{"formula": "Ru-Rh-Al compound RuRhAl12", "sg": "Amm2, #38", "case": "neutral Rh vacancy (V(Rh)), 56-atom cell", "xc": "GGA-PBEsol", "electronic density of states near the Fermi level (within about 0.4 eV) [states/eV per atom]": 0.341}
{"formula": "TaV3CrRh", "sg": "Pm", "xc": "r²SCAN", "volume per atom [Å³/atom]": 13.8}
{"formula": "scandium aluminum germanide ScAlGe", "sg": "P4/nmm, #129", "case": "(100) facet, 11.6 Å film", "xc": "r2SCAN+SOC", "electronic density of states near the Fermi level (within about 0.2 eV) [states/eV per atom]": 0.515}
{"formula": "Mg2Cd2HgTe5", "sg": "Cm", "case": "I substituting for Te (next to 2 Hg and 2 Mg), 1 in 15", "xc": "PET-OMat-S (machine-learned potential)", "substitution energy E_sub [eV]": -0.08}